Calculated properties

Ta<sub>4</sub>Zr<sub>4</sub>SiGe<sub>3</sub> (Pm)
functional: DFT (r2SCAN)
E<sub>f</sub>: -0.73 eV per atom

cubic Pb2ScTaO6 (Fm-3m)
functional: DFT-PBEsol
E<sub>f</sub>: -2.42 eV per atom

K<sub>3</sub>Cs<sub>3</sub>Sb<sub>2</sub> (R-3m)
functional: MACE-MPA-0 (machine-learned potential)
E<sub>f</sub>: -0.25 eV per atom

Ti2Nb3Ru5 (P4/mmm)
functional: AM05
remark: doubtful: it includes the strain energy of another functional's geometry
E<sub>f</sub>: -0.41 eV per atom

Fe6SSeTe (Cm, no. 8)
functional: DFT-PBEsol
E<sub>f</sub>: -0.02 eV per atom

MgNi4Ga3 (R-3m)
functional: DFT-PBEsol
E<sub>f</sub>: -0.40 eV per atom

Li$_{2}$YLuS$_{4}$ (I$\bar{4}$m2)
functional: DFT-PBEsol
E<sub>f</sub>: -1.89 eV per atom

Fe<sub>2</sub>MnSiGe (Pmm2)
functional: PET-OMat-S (machine-learned potential)
E<sub>f</sub>: -0.19 eV per atom